Calculated properties

intermetallic VAg4Au4 (I4/mmm) / r²SCAN / volume per atom: 17.3 Å^3/atom
sodium titanium selenide Na2TiSe3 (C2/m) / r2SCAN+rVV10 / volume per atom: 22.1 Å^3/atom
cinnabar mercury telluride (P3121) / r2SCAN+rVV10 / energy relative to the most stable decomposition products: 9 meV atom⁻¹
mercury zinc oxide HgZnO2 (I-4m2) / r2SCAN+rVV10 / net magnetization: 0.00 Bohr magnetons per atom